Computed values

monoclinic Sc₂Mn₂CoAl [C2/m] by r2SCAN => calculated band gap Eg 0.00 eV
monoclinic Ni₃Pt₅Pd₆Al₂ [C2] by PBEsol => calculated band gap Eg 0.00 eV
monoclinic Y₂Pt₃PdCd₂ [Cm] by HSE06 => calculated band gap Eg 0.00 eV
hexagonal ScPdP [P-62m] by PBEsol => calculated band gap Eg 0.00 eV